DFT results

We ran HSEsol on a (010)-oriented surface of TaAu5 in Amm2 (4.2 Å thick) and found that its D(E) averaged from about 0.2 eV below to about 0.2 eV above E_F is 0.366 states/eV per atom. We ran PBEsol on LaIrZn in P-6m2 and found that its D(E) averaged from about 0.2 eV below to about 0.2 eV above E_F is 0.462 states/eV per atom, its average electron speed at the Fermi level is 4.219 10⁵ m/s, its C11 is 144.3 GPa, its C12 is 149.3 GPa, its C13 is 67.21 GPa and its C33 is 110.1 GPa. We ran rev-vdW-DF2+SOC on Pd3NiCu2 in P4/mmm and found that its D(E) averaged from about 0.2 eV below to about 0.2 eV above E_F is 0.844 states/eV per atom, its largest atomic spin magnetic moment is 0.829 Bohr magnetons and its magnitude of the largest atomic orbital magnetic moment is 0.091 Bohr magnetons. When the (110) surface of Sc2PdAg in Fm-3m (7.0 Å film) is calculated with r2SCAN, the D(E) averaged from about 0.2 eV below to about 0.2 eV above E_F is 0.802 states/eV per atom.